crystal	symmetry	functional	result
Sc₂Ru₃Ir	P6₃/mmc, no. 194	r2SCAN	avg. Bader vol. (Sc) 10.6 Å^3; avg. Bader vol. (Ru) 18.1 Å^3; avg. Bader vol. (Ir) 21.7 Å^3
SrPd₂ZnAl	I4̄m2, no. 119	r2SCAN	avg. Bader vol. (Sr) 18.7 Å^3; avg. Bader vol. (Pd) 27.6 Å^3; avg. Bader vol. (Zn) 15.6 Å^3; avg. Bader vol. (Al) 10.5 Å^3
SrPt₂In	R3̄m, no. 166	r2SCAN	avg. Bader vol. (Sr) 19.8 Å^3; avg. Bader vol. (Pt) 27.9 Å^3; avg. Bader vol. (In) 20.6 Å^3
Hf₂Ru₅B₄	Pbam, no. 55	r2SCAN	avg. Bader vol. (Hf) 11.9 Å^3; avg. Bader vol. (Ru) 14.9 Å^3; avg. Bader vol. (B) 7.9 Å^3
Y₃Pt₂Ga₄	C2/m, no. 12	r2SCAN	avg. Bader vol. (Y) 15.2 Å^3; avg. Bader vol. (Pt) 27.8 Å^3; avg. Bader vol. (Ga) 19.8 Å^3
Pd8Sb2S	C2/m	r2SCAN	avg. Bader vol. (Pd) 16.4 Å^3; avg. Bader vol. (Sb) 17.1 Å^3; avg. Bader vol. (S) 14.0 Å^3
C₁₄H₁₄CdN₂O₅	P1̄, no. 2	r2SCAN+rVV10	avg. Bader vol. (N) 14.0 Å^3; avg. Bader vol. (H) 5.5 Å^3; avg. Bader vol. (Cd) 15.9 Å^3; avg. Bader vol. (C) 9.2 Å^3; avg. Bader vol. (O) 16.7 Å^3
potassium yttrium sulfate	R3̄, no. 148	r2SCAN	avg. Bader vol. (K) 20.2 Å^3; avg. Bader vol. (Y) 12.6 Å^3; avg. Bader vol. (S) 3.5 Å^3; avg. Bader vol. (O) 16.5 Å^3
La₂NiPdCu	P2₁/m, no. 11	r2SCAN	avg. Bader vol. (La) 23.4 Å^3; avg. Bader vol. (Ni) 18.2 Å^3; avg. Bader vol. (Pd) 27.1 Å^3; avg. Bader vol. (Cu) 17.2 Å^3
tungsten mononitride	Pm3̄m, no. 221	r2SCAN	avg. Bader vol. (W) 12.3 Å^3; avg. Bader vol. (N) 10.7 Å^3
La₆RuIrAu₂	P2₁/c, no. 14	r2SCAN	avg. Bader vol. (La) 27.0 Å^3; avg. Bader vol. (Ru) 31.4 Å^3; avg. Bader vol. (Ir) 33.9 Å^3; avg. Bader vol. (Au) 39.0 Å^3
SrPtZn₂	R3̄m, no. 166	r2SCAN	avg. Bader vol. (Sr) 20.8 Å^3; avg. Bader vol. (Pt) 30.8 Å^3; avg. Bader vol. (Zn) 18.1 Å^3
Sr₂GeSe₂S₂	P2₁/m, no. 11	r2SCAN+rVV10	avg. Bader vol. (Sr) 19.2 Å^3; avg. Bader vol. (Ge) 13.3 Å^3; avg. Bader vol. (Se) 36.7 Å^3; avg. Bader vol. (S) 29.0 Å^3
Pr5Ga3	P4/ncc	r2SCAN	avg. Bader vol. (Pr) 27.0 Å^3; avg. Bader vol. (Ga) 32.4 Å^3
BaMgGe2	Pnma	r2SCAN	avg. Bader vol. (Ba) 28.2 Å^3; avg. Bader vol. (Mg) 8.0 Å^3; avg. Bader vol. (Ge) 33.7 Å^3
KAu₃S₂	P3̄m1, no. 164	r2SCAN+rVV10	avg. Bader vol. (K) 22.8 Å^3; avg. Bader vol. (Au) 27.1 Å^3; avg. Bader vol. (S) 24.3 Å^3
SrPt₄Tl	F4̄3m, no. 216	r2SCAN	avg. Bader vol. (Sr) 15.8 Å^3; avg. Bader vol. (Pt) 19.7 Å^3; avg. Bader vol. (Tl) 20.9 Å^3
ScPt7P2	I4/mmm	r2SCAN	avg. Bader vol. (Sc) 9.1 Å^3; avg. Bader vol. (Pt) 17.7 Å^3; avg. Bader vol. (P) 11.2 Å^3
CaPdGa₅	P4/mmm, no. 123	r2SCAN	avg. Bader vol. (Ca) 12.6 Å^3; avg. Bader vol. (Pd) 20.1 Å^3; avg. Bader vol. (Ga) 19.4 Å^3
NaLiTi₃O₇	Fmmm, no. 69	r2SCAN	avg. Bader vol. (Na) 9.1 Å^3; avg. Bader vol. (Li) 3.3 Å^3; avg. Bader vol. (Ti) 6.8 Å^3; avg. Bader vol. (O) 14.2 Å^3
CeSnCl₆	P3̄1c, no. 163	r2SCAN+rVV10	avg. Bader vol. (Ce) 17.9 Å^3; avg. Bader vol. (Sn) 20.6 Å^3; avg. Bader vol. (Cl) 32.1 Å^3
Hf2Pt9Sb	P4/mmm	r2SCAN	avg. Bader vol. (Hf) 11.3 Å^3; avg. Bader vol. (Pt) 17.5 Å^3; avg. Bader vol. (Sb) 15.9 Å^3
Hg₃Ta₂(SO₄)F₁₀	Fdd2, no. 43	r2SCAN+rVV10	avg. Bader vol. (Hg) 25.8 Å^3; avg. Bader vol. (Ta) 8.7 Å^3; avg. Bader vol. (S) 3.4 Å^3; avg. Bader vol. (O) 15.0 Å^3; avg. Bader vol. (F) 15.3 Å^3
CdInBr₂F	P2₁/m, no. 11	r2SCAN+rVV10	avg. Bader vol. (Cd) 16.4 Å^3; avg. Bader vol. (In) 32.6 Å^3; avg. Bader vol. (Br) 35.4 Å^3; avg. Bader vol. (F) 14.2 Å^3